First-principles data

Crystal, Space group, Case, Functional, Remark, Result
orthorhombic TiGeSeTe₃, Cmc2₁, -, HSE06+D3(BJ), -, computed energy band gap 0.90 eV
RhCo3Ni2Ga6, I4/mmm, -, r2SCAN, doubtful, magnetization M 0.28 μB per atom
monoclinic Nb₂Br₇Cl, Cm, -, PBE0-1/3, -, computed energy band gap 3.09 eV
trigonal NbTiMoS₆, P3m1, +1% biaxial strain in the (0001) plane, rVV10, -, volume 19.6 Å^3/atom
tetragonal Pt₄Mn₃Fe, I4/mmm, -, r2SCAN, not the ground state, mean density of states in a window of roughly ±0.2 eV centred on E_F 0.397 states/eV per atom; spin polarisation near the Fermi level -42.57 %; G_H 76.28 GPa; E_VRH 201.1 GPa; C11 308.8 GPa; C12 85.45 GPa
orthorhombic HfCoNiSi₂, Cccm, -, MACE-MPA-0 (machine-learned potential), -, formation energy -0.76 eV/atom
tetragonal TaTiW₂, P4/mmm, -, r2SCAN, -, computed energy band gap 0.00 eV
orthorhombic Ge₂SnSiO₈, Pmmm, +2% uniaxial strain along [001], HSE06, -, computed energy band gap 3.39 eV
orthorhombic Sc₄BiSe₃, Pmmm, +1.2% uniaxial strain along [010], r2SCAN, -, distance from Bi to its farthest first-shell neighbor 2.929 Å; mean transverse normal strain -0.155 %
cubic MgAu₂In, Fm3̄m, -, PET-OMat-S (machine-learned potential), -, lowest zone-center optical phonon frequency (negative if imaginary) 61.36 cm^-1
orthorhombic TiNbRu₂Co₂, Imm2, +0.75% biaxial strain in the (010) plane, HSE12s, -, mean density of states in a window of roughly ±0.2 eV centred on E_F 0.680 states/eV per atom; elastic strain energy 1.624 meV atom⁻¹; half-trace of the in-plane stress tensor (compression negative) 2.297 GPa
InGaAl10N10As2, P1, "+3% uniaxial strain along [100], other dimensions held", PBEsol, -, "mean density of states in a window of roughly ±0.4 eV centred on E_F 0.075 states/eV per atom; elastic strain energy 7.462 meV atom⁻¹; σ (uniaxial, tension positive) 6.471 GPa"